First-principles data

Compound & Symmetry & Theory & Remark & Result & measured \\
\hline
C15 CaPd$_{2}$ & - & PBEsol & - & ρ(300 K) 18.1 μΩ-cm & - \\
trigonal C$_{2}$SiTa & #156 & r2SCAN+rVV10 & - & V/N 10.9 Å3/atom & - \\
tetragonal barium nickel titanium oxide Ba$_{2}$NiTiO$_{5}$ & #123 & r2SCAN+rVV10 & - & ρ$_{calc}$ 6.21 g cm⁻³; E$_{coh}$ 5.92 eV per atom & - \\
tetragonal lanthanum copper germanide LaCu$_{2}$Ge$_{2}$ & #139 & PBEsol & - & ρ(300 K) 13.9 μΩ-cm & - \\
trigonal B$_{18}$Li$_{8}$O & #164 & r²SCAN & - & V/N 9.0 Å3/atom & - \\
rock-salt NbC & Fm-3m & anisotropic Eliashberg theory in PBEsol & - & anisotropic Eliashberg T$_{c}$ 11.7 K & superconducting temperature 11.1 K \\
trigonal O$_{6}$TeW & #149 & r²SCAN & - & electronic contribution to the dielectric constant from r2SCAN 5.57 & - \\
tetragonal tantalum vanadium oxide TaVO$_{5}$ & #85 & r²SCAN & - & net magnetization 0.00 μB/atom & - \\
hexagonal lithium platinum phosphide Li$_{2}$PtP & #194 & r²SCAN & - & V/N 14.4 Å3/atom & - \\
trigonal Be$_{10}$P$_{2}$Se$_{7}$ & #156 & r2SCAN+rVV10 with independent particles and HSE06's gap, where absorption reaches 1 per μm & by direct transitions alone, 1.52 eV above the indirect gap & threshold energy hν for an absorption coefficient of 1 per micron 3.70 eV & - \\
rhombohedral Ba$_{2}$Rh$_{3}$Bi intermetallic & #166 & r²SCAN & - & V/N 22.8 Å3/atom & - \\
NaTeOF5 & P1 & r²SCAN & - & theoretical smallest direct band-gap energy E$_{g}$,dir 3.58 eV & - \\
tetragonal rubidium gold chloride RbAuCl$_{2}$ & #121 & r2SCAN+rVV10 & - & formation energy per atom -1.32 eV per atom & - \\
tetragonal ZrZnAl$_{2}$ intermetallic & #139 & r²SCAN & - & formation energy per atom -0.42 eV per atom & - \\
CoNiBeSi2 & P3m1 & r²SCAN & - & V/N 11.0 Å3/atom & - \\
Li2MnN2 & P-3m1 & HSE06 & - & theoretical VBM–CBM gap 2.17 eV & - \\